{"formula": "gas-phase dissociative electron attachment e⁻ + Hf(OtBu)4 → Hf(OtBu)3 + OtBu⁻", "xc": "PBE0-D3(BJ)//ωB97X-D3(BJ)", "remark": "not checked against measurements", "thermochemical threshold energy at 0 K [eV]": 3.41}
{"formula": "dissociative ionization of gas-phase InHF by electron impact to give InH⁺ + F + 2e⁻", "xc": "r2SCAN-D4//ωB97X-D3(BJ)", "remark": "not checked against measurements", "thermochemical threshold energy at 0 K [eV]": 11.70}